Calculated properties

GGA-PBE gives rock-salt titanium mononitride (space group Fm$\bar{3}$m, cubic) an elastic constant C44 of 167.7 GPa, a Poisson's ratio (Hill average) of 0.224, a longitudinal speed of sound in a polycrystal of 9.950 km/s, a transverse speed of sound in a polycrystal of 5.936 km/s and an elastic Debye temperature of 920.8 K. Experimentally, it has a C44 of 163 GPa (cubic), a Poisson's ratio of 0.19 (cubic), a longitudinal speed of sound of 9.4 km/s (Brillouin scattering), a transverse speed of sound of 5.72 km/s (Brillouin scattering) and a Debye temperature of 636 K (rock-salt (B1)).